Computed values

Ra<sub>4</sub>SbBr<sub>4</sub> (C2/m); r²SCAN+rVV10; bare conduction-electron plasma energy E<sub>p</sub> 1.72 eV; lowest bare plasma energy over all polarisations 1.00 eV; ħω of the lowest plasmon 1.16 eV; width Δ(ħω) of the transparency band above the plasmon 0.79 eV; solar absorptance at zero transmittance 81 %; luminous transmittance of a 10 nm thick film 82 %
Tl<sub>2</sub>NaCsBr<sub>8</sub> (I-4); r²SCAN+rVV10; mean Bader atomic volume of cesium 36.0 Å³; mean Bader atomic volume of sodium 11.3 Å³; mean Bader atomic volume of thallium 22.8 Å³; mean Bader atomic volume of bromine 40.8 Å³
Ba2ScV3O11 (P21/c); r²SCAN shifted to the HSE06 gap; long-wavelength limit of the optical refractive index n<sub>∞</sub> 1.97; clamped-ion dielectric permittivity ε(∞) 3.89; 589 nm refractive index 2.02; long-wavelength refractive-index anisotropy 0.051; birefringence at 589 nm 0.054; V-number 28
Ca6VN5 (P63/mcm); r²SCAN; abs(C<sub>Q</sub>) for V 17.9 MHz; highest pure quadrupole resonance frequency of vanadium 3.84 MHz
Pt<sub>6</sub>NbMg (P4/mmm); r²SCAN; theoretical electronic band gap 0.00 eV
Ba2LaOsO6 (Fm-3m); r²SCAN; largest sphere-integrated spin magnetic moment 1.35 Bohr magnetons
NpLa<sub>2</sub>Na<sub>3</sub>Se<sub>6</sub> (C2/m); r²SCAN+rVV10; mean atoms-in-molecules (AIM) charge on Na 0.86 e; mean atoms-in-molecules (AIM) charge on La 1.83 e; mean atoms-in-molecules (AIM) charge on Np 1.80 e; mean atoms-in-molecules (AIM) charge on Se -1.34 e
NpYLaO<sub>6</sub> (P-31c); r²SCAN+U; main component V<sub>zz</sub> of the EFG tensor at La 4.46 ×10²¹ V/m²; η<sub>Q</sub>(La) 0.00; abs(C<sub>Q</sub>) for La 22.2 MHz; highest pure quadrupole resonance frequency of lanthanum 4.76 MHz; main component V<sub>zz</sub> of the EFG tensor at Y 8.46 ×10²¹ V/m²; η<sub>Q</sub>(Y) 0.00
Ga<sub>12</sub>PtCa<sub>2</sub> (P4/mmm); r²SCAN; bare conduction-electron plasma energy E<sub>p</sub> 5.01 eV; lowest bare plasma energy over all polarisations 2.32 eV; ħω of the lowest plasmon 14.01 eV; solar absorptance at zero transmittance 37 %; luminous transmittance of a 10 nm thick film 16 %; hyperbolic bandwidth 0.00 eV
ErNaS<sub>2</sub> (R-3m); GW (G0W0 from r²SCAN) (remark: 4f levels left out); theoretical min. direct gap 5.01 eV; VBM quasiparticle weight Z 0.78; renormalisation factor Z at the conduction-band minimum 0.81
Rh<sub>4</sub>FeMg<sub>3</sub> (Pmmm); r²SCAN; bulk modulus B<sub>0</sub> 143 GPa
C<sub>12</sub>H<sub>8</sub>Br<sub>2</sub>MnN<sub>4</sub> (Pnnm); r²SCAN+rVV10; mass density 1.97 g/cm3
SnZr<sub>3</sub>B (Cmcm); r²SCAN; number of electrons in occupied 4d states per Zr atom 3.0; mean energy of the filled zirconium 4d states measured from the Fermi level -1.68 eV; number of electrons in occupied 5s states per Sn atom 1.4; mean energy of the filled tin 5s states measured from the Fermi level -7.73 eV; number of electrons in occupied 5p states per Sn atom 3.0; mean energy of the filled tin 5p states measured from the Fermi level -2.48 eV
Ir<sub>3</sub>Fe<sub>9</sub>B<sub>4</sub> (Pm); r²SCAN; intraband plasma frequency 2.70 eV; RMS Fermi velocity 2.45 ×10⁵ m/s; ρ<sub>0</sub> × λ 20.1 ×10⁻¹⁶ Ω m²; lowest free-carrier plasma energy 2.55 eV; plasma frequency along the direction where it is highest 2.95 eV; resistivity × MFP along the best axis 17.6 ×10⁻¹⁶ Ω m²
Bi<sub>3</sub>AsS<sub>6</sub> (Cmc2<sub>1</sub>); r²SCAN+rVV10; effective electron mass in the c direction 0.55 mₑ; electron m* (∥ a) 0.67 mₑ; m<sub>e</sub>* along b 1.6 mₑ
Rb2K3InI6 (C2/m); r²SCAN+rVV10 shifted to the HSE06 gap; 589 nm refractive index for polarization 43° off the c-axis 1.90; refractive index n along [010] at λ = 589 nm 1.90; n (λ = 589 nm, E at 29° to a) 1.91
SrO<sub>2</sub> (strontium dioxide) (C2/c); HSE; theoretical electronic band gap 5.10 eV
Cu<sub>8</sub>Ir (I4/mmm); r²SCAN; bulk modulus B<sub>0</sub> 181 GPa
Ga<sub>12</sub>Mn (Im-3m); r²SCAN (remark: metallic, and in good metals electrons carry most of the heat); B/G 1.60; longitudinal sound velocity 4.36 km/s; transverse acoustic velocity 2.54 km/s; mean sound velocity v<sub>m</sub> 2.82 km/s; θ<sub>D</sub> 323 K; lower limit of lattice thermal conductivity 0.78 W/(m·K)
AlZn<sub>2</sub>Au<sub>6</sub> (C2/m); r²SCAN; interband part of Im ε(ω) at a photon energy of 0.5 eV 53; interband part of Im ε(ω) at a photon energy of 0.75 eV 71; interband part of Im ε(ω) at a photon energy of 1 eV 52; interband part of Im ε(ω) at a photon energy of 1.25 eV 31; interband part of Im ε(ω) at a photon energy of 1.5 eV 22; interband part of Im ε(ω) at a photon energy of 2 eV 16
SrNpO2(SeO3)2 (P-1); r²SCAN+U; main component V<sub>zz</sub> of the EFG tensor at Sr 5.78 ×10²¹ V/m²; η<sub>Q</sub>(Sr) 0.88; abs(C<sub>Q</sub>) for Sr 42.7 MHz; highest pure quadrupole resonance frequency of strontium 6.64 MHz
BaSr4Ti5O15 (P4/mmm); r²SCAN; main component V<sub>zz</sub> of the EFG tensor at Ba 1.37 ×10²¹ V/m²; η<sub>Q</sub>(Ba) 0.00; abs(C<sub>Q</sub>) for Ba 7.81 MHz; highest pure quadrupole resonance frequency of barium 3.91 MHz
Mg2WMoO6 (P21/c); r²SCAN+U; average spin moment m<sub>s</sub> per W site including the moments it induces 1 Bohr magnetons; average spin moment m<sub>s</sub> per Mo site including the moments it induces 3 Bohr magnetons
ZnTl<sub>3</sub>Li<sub>3</sub>Br<sub>8</sub> (R-3m); r²SCAN+rVV10 shifted to the HSE06 gap; long-wavelength limit of the optical refractive index n<sub>∞</sub> 2.05; clamped-ion dielectric permittivity ε(∞) 4.20; 589 nm refractive index 2.13; long-wavelength refractive-index anisotropy 0.130; birefringence at 589 nm 0.154; V-number 18